compound & symmetry & method & computed absorption threshold measured from the band-gap energy [eV] & threshold energy for direct absorption of 10 per micrometer [eV] & linear absorption coefficient (direct transitions, 589 nm) [per μm] & ideal solar cell efficiency for a 0.5 μm thick absorber with direct absorption only [%] \\
\hline
Au$_{3}$KSSe & P3m1 & r2SCAN+rVV10 shifted to the HSE06 gap & 0.61 & 2.68 & 0.00 & 10.2 \\